Computed values

Crystal & Symmetry & Functional & Unit-cell parameter a [Å] & Lattice parameter c [Å] & Density [g/cm^3] & Average nearest-neighbour interatomic distance [Å] & Minimum first-shell distance around As [Å] & First-shell As bond distance (max.) [Å] \\
\hline
C5As4 & R3c, no. 161 & r2SCAN+rVV10 & 10.01 & 13.78 & 2.997 & 1.566 & 1.669 & 1.670 \\